DFT results

formula & space group & case & method & remark & result \\
\hline
ZnO & - & Zn-site Ni (NiZn), charge +1, spin 3/2, about C3v symmetry, nucleus: O with 4 Zn at 1.95 to 1.98 Å, 4.96 Å from the atom with the most spin, mean of 6 alike & DD-PBE0 on HSE06 geometries & - & isotropic ¹⁷O hyperfine coupling a -0.44 MHz; axial ¹⁷O hyperfine coupling b (A∥ = a + 2b) -0.36 MHz; quadrupole coupling eQVzz/h of ¹⁷O -0.44 MHz; net spin on the atom (in its Voronoi cell) 0.005 electrons \\
Er-doped wurtzite GaN with Er on 50% of cation sites & - & zero stress, single Ga$_{24}$Er$_{24}$N$_{48}$ SQS, lowest-energy unconstrained switching path found, 48 f.u. reversed & r2SCAN+rVV10 & the saddle is unconfirmed; 4f levels left out & volume per cation site (at the transition state) 28.28 Å³; c/a ratio (at the transition state) 1.434; theoretical band gap (at the transition state) 1.83 eV \\
the gas-phase dissociative ionization e⁻ + SiMe2Ph → SiMe2⁺ + Ph + 2 e⁻ & - & - & r2SCAN-D4//ωB97X-D3(BJ) & not checked against measurements & thermochemical threshold energy at 0 K 10.77 eV \\
Al vacancy hopping along the symmetric Σ3 (111)[1$\bar{1}$0] tilt boundary in CsCl-structure RuAl & - & - & DFT (r2SCAN) & not checked against measurements; not relaxed in its magnetic state & segregation energy from the same defect in bulk RuAl (negative if bound) -1.11 eV \\
[Zn(H$_{2}$O)$_{6}$]²⁺ + C$_{6}$H$_{4}$N$_{3}$⁻ = [Zn(C$_{6}$H$_{4}$N$_{3}$)(H$_{2}$O)$_{5}$]⁺ + H$_{2}$O (aqueous) & - & ligand, in any protonation state: benzotriazole & PBE0-D3(BJ)/SMD//B3LYP-D4 with no outer waters & the same calculation in ωB97M-V/SMD missed its lab check; the method's mean absolute error on like measurements is 8.8 log units & log10 of the binding constant at 25 °C 7.7 \\
amorphous In-Ga-Zn-O (In:Ga:Zn = 1:1:2) & - & O atom (bonded to 2 Ga and 1 Zn; 3.56 Å from the defect) at interstitial H (charge -1; as a hydroxyl; nearest metals Zn at 2.4 Å, Ga at 2.6 Å, Ga at 2.7 Å, Zn at 3.0 Å and Ga at 3.0 Å) & LAK on r2SCAN geometries & such values missed their lab check; a learned potential made the glass; metals trap two of the electrons, and in HSE06 such forms are almost never as stable as charge +1 & quadrupole coupling C_Q of ¹⁷O 5.12 MHz \\
rutile cell of 8 TiO$_{2}$ formula units in which tin replaces 1 of the titanium atoms & - & coherent (110) epilayer on RuO$_{2}$ substrate, SG Cm, ideal rutile crystal axes (a ≤ b) & DFT (PBEsol) & the same calculation in r2SCAN+rVV10 missed its lab check; functionals disagree on whether it's polar; the cell is polar, so this may be a frozen ferroelectric's response; r2SCAN+rVV10 missed a lab check of how strain shifts anatase's soft mode; undoped rutile TiO2 comes out much too soft & soft-mode frequency along a 29 cm-1; soft-mode frequency along b 29 cm-1; soft-mode frequency along c 30 cm-1; soft-mode share of the ionic permittivity along a 0.53; soft-mode share of the ionic permittivity along b 0.53; soft-mode share of the ionic permittivity along c 0.66 \\
the aqueous oxidation of the Si-Si bond of Si(OH)-Si at a corner of a ten-atom cage cut from silicon and capped with H, as on a (111) face (a cluster model of silicon) by H2O2 & - & 3 further explicit waters, etchant at 1 mol/L, multistep oxidation & ωB97M-V/C-PCM//B3LYP-D4 & this method missed its lab check; the change with temperature is unreliable & log10 of the Eyring rate per bond in s⁻¹ (80 °C, 1 mol/L of etchant) -3.6 \\
B-precovered Ru(0001) (23.6 B per nm²) with adsorbed BCl$_{2}$ & - & slab cell with a surface area of 1.02 nm² & r2SCAN+rVV10//rev-vdW-DF2 & the same calculation in rev-vdW-DF2 missed its lab check on clean surfaces; an adsorbed state may be short-lived; the layer has a lower arrangement that the search missed; the search may have missed a lower arrangement of the layer & change in adsorption energy from the clean surface (positive if weaker) 0.47 eV \\
hydroxylated monoclinic HfO2(-111), with 2.3 terminal OH and 2.3 bridging OH per nm² & - & O atom (in Br2HHfO; bonded to H and Hf) of the adsorbed product of the step O-HfBr3* + H2O → O-HfBr2(OH)* + HBr (earlier: HfBr4 binds at O-H and loses Br as HBr), coverage 0.76 per nm² & HSE06 ΔSCF on r2SCAN+rVV10 geometries & not checked against measurements; the product may have lower forms & core-level O 1s binding-energy shift (relative to O bonded to 2 H in gaseous H2O) -3.30 eV \\
[Co(NH$_{3}$)$_{3}$(OH)]⁺ dissolved in water & - & tetrahedral, quartet & B3LYP-D4/C-PCM with no outer waters & - & shortest bond length from Co to ammonia 2.073 Å; longest bond length from Co to ammonia 2.079 Å; bond length from Co to hydroxide 1.911 Å \\
cubic RuSi & Pm$\bar{3}$m & S bound to the Ru vacancy, S coordinated by 6 Si and 2 Ru, vacancy formation energy included, S referenced to S$_{2}$ gas and removed Ru to elemental Ru & DFT (r2SCAN) & not checked against measurements & solution energy (without zero-point energy) 4.56 eV; solution energy (with zero-point energy) 4.59 eV \\
an extra Mo atom in amorphous silicon oxycarbide with 9% C and no H & - & charge +1, mean over cells & DFT (r2SCAN) & not checked against measurements; the glass is a bond-switching model; a lower path may be missing & barrier to migrate 10 Å from its lowest site 2.24 eV \\
amorphous In-Ga-Zn-O (In:Ga:Zn = 1:4:1) & - & O atom (bonded to 2 In and 2 Ga; 3.58 Å from the defect) at an O vacancy holding two H (charge +2; as one H on metal and a hydroxyl; the missing O was bonded to 1 In and 2 Ga; nearest metals Ga at 1.6 Å, Ga at 2.0 Å, In at 2.6 Å, Ga at 3.2 Å and Ga at 3.3 Å) & DFT (r2SCAN) & not checked against measurements; a learned potential made the glass; without the cell's charged background, about 0.2 eV higher per unit of positive charge; with the core hole its sign may differ & initial-state O 1s binding-energy shift (relative to its element's mean in the defect-free film) -0.06 eV; initial-state O 1s binding-energy shift (relative to the same atom without the defect) 0.01 eV \\
a single Cu adatom on Ta(110) with Pd in a quarter of its top layer & - & - & r2SCAN+rVV10 & the added element's arrangement is assumed & distance to the nearest Pd atom (at its lowest site) 2.52 Å; height above the clean surface's outermost atom (at its lowest site) 1.70 Å; Bader charge (at its lowest site) -0.35 e; magnitude of its Hirshfeld spin moment (at its lowest site) 0.00 μB \\
hcp Ti(0001) interlayer of 4 atomic planes between fcc Ir(111) leads & - & bottom/middle/top, surface cell ratio 16:13:16, ε$_{max}$ = 1.8%, in-plane rotation of close-packed rows between adjacent crystals 14° (lower interface), 14° (upper interface), twin-related leads & DFT (r2SCAN) & this method missed its lab check; an idealized interface & work of adhesion (between the Ti and the upper Ir) 5.61 J/m² \\
amorphous-like RuO$_{2}$ layer on Ru(0001) with 3.8 surface OH per nm² (modelling Ru's native oxide) & - & tetrakis(dimethylamido)hafnium adsorbed on a full inhibitor layer of (dimethylamino)trimethylsilane (bound by SiMe3(NMe2) + H* → SiC3H9* + C2H7N; 2.5 per nm²), in-plane cell area 1.57 nm², pressure of the gas 10 Pa & transition-state theory on rev-vdW-DF2//r2SCAN+rVV10 & not checked against measurements; its electronic state is in doubt; one patch of a glass that a learned potential made; with estimated vibrations & log10 of the equilibrium fractional coverage by the intact molecule, ignoring reactions (250 °C) -10.2 \\
InMe3 adsorbed on β-Si3N4(0001) with 6.0 F and 6.0 NH per nm² & - & molecular adsorption, coverage 0.67 nm⁻² & ωB97M-V//r2SCAN+rVV10 & not checked against measurements & adsorption energy (negative if bound) -0.60 eV \\
CuCl(110) slab & - & ligand transfer Cl* + H(Me2amd) → Me2amd* + HCl (Me2amd = N,N'-dimethylacetamidinate), which hands Me2amd to a top Cu atom (originally bonded to 3 Cl), 1.60 nm² slab cell & r2SCAN+rVV10 & this method missed its lab check on barriers; a higher saddle may lie on the way; the whole slab distorted, so it may not be the real surface & activation barrier (from the adsorbed state) 1.46 eV; transition-state energy (relative to the separated reactants) 0.02 eV; reverse barrier (from an intermediate) 0.51 eV \\
gold adatom on freestanding polycrystalline-type graphene with a 21.8° tilt grain boundary of pentagon-heptagon (5-7) dislocations & - & - & RPBE on r2SCAN+rVV10 geometries & not checked against measurements & barrier to pass through the sheet from where it lands 6.72 eV \\
interstitially incorporated Mo in amorphous Ti$_{47}$N$_{33}$O$_{20}$ & - & largest interstitial voids as initial sites, relaxed, arithmetic mean over sites & DFT (r2SCAN) & this method missed its lab check; a learned potential made the glass; the glass settled further at some sites; other atoms move most in some hops; single hops understate the barrier to diffusion & barrier of the easiest single hop 1.57 eV; solution energy at the easiest hop's saddle (against bulk Mo) 3.00 eV \\
WO$_{2}$Cl$_{2}$* + SiH$_{3}$* → WO$_{2}$Cl* + SiH$_{3}$Cl* on W(110) & - & - & harmonic transition-state theory on optB88-vdW//rev-vdW-DF2 & the same calculation in rev-vdW-DF2 missed its lab check on barriers; a pose with a barely broken bond is lower & log10 of the forward rate constant in s⁻¹ (200 °C, per site at unit coverages) 1.1; log10 of the forward rate constant in s⁻¹ (300 °C, per site at unit coverages) 3.2; log10 of the forward rate constant in s⁻¹ (400 °C, per site at unit coverages) 4.7 \\
gallium zinc oxide (amorphous, 5 Ga per 1 Zn) & - & Ga atom (bonded to 4 O at 1.79 to 1.83 Å), quenched structure 2, no defects & DFT (r2SCAN) & such values missed their lab check; a learned potential made the glass; the sign means little, as η is near 1 & quadrupole coupling C_Q of ⁷¹Ga 14.2 MHz; field-gradient asymmetry η 0.95 \\
amorphous In-Ga-Zn-O (In:Ga:Zn = 2:2:1) & - & O atom (bonded to 2 In and 1 Zn; 2.39 Å from the defect) at interstitial H (charge +1; as a hydroxyl; nearest metals Ga at 2.4 Å, In at 2.6 Å, In at 2.7 Å, In at 3.0 Å and Ga at 3.3 Å) & HSE06 on r2SCAN geometries & such values missed their lab check; a learned potential made the glass; includes a lasting rearrangement of the glass & quadrupole coupling C_Q of ¹⁷O 6.29 MHz \\